Computed values

Calculations on the nearest metal to an H on metal at interstitial H (charge -1) in amorphous InGaZnO₄ with r²SCAN ΔSCF (remark: not checked against measurements; a learned potential made the glass; some sites include a lasting rearrangement of the glass; most sites probably have a lower form) yield an In 3d ΔBE spread (1σ over the 16 selected sites that are In) of 0.22 eV and a Zn 2p ΔBE spread (1σ over the 30 selected sites that are Zn) of 0.24 eV.
With r²SCAN ΔSCF, we obtain for the nearest metal to an H on metal at an O vacancy holding one H (charge +1) in amorphous multicomponent oxide with In, Ga and Zn cations in a mole ratio of 4:1:1 (remark: not checked against measurements; a learned potential made the glass; some sites include a lasting rearrangement of the glass) an In 3d ΔBE spread (1σ over the 8 selected sites that are In) of 0.19 eV.
With HSE06 ΔSCF on r²SCAN geometries, we obtain for the nearest metal to an H on metal at an O vacancy holding one H (charge +1) in amorphous multicomponent oxide with In, Ga and Zn cations in a mole ratio of 3:2:1 (remark: not checked against measurements; a learned potential made the glass; some sites include a lasting rearrangement of the glass) an In 3d ΔBE spread (1σ over the 5 selected sites that are In) of 0.38 eV.
With r²SCAN ΔSCF, we obtain for a metal with a share of the trapped electrons at an O vacancy holding one H (charge -1; with two electrons trapped on metals) in amorphous In-Ga-Zn oxide (In:Ga:Zn = 2:1:2) (remark: not checked against measurements; a learned potential made the glass; some sites may ionize in a larger cell; some sites aren't minima in HSE06; some sites include a lasting rearrangement of the glass; most sites are probably less stable than at charge +1) an In 3d ΔBE spread (1σ over the 10 selected sites that are In) of 0.22 eV.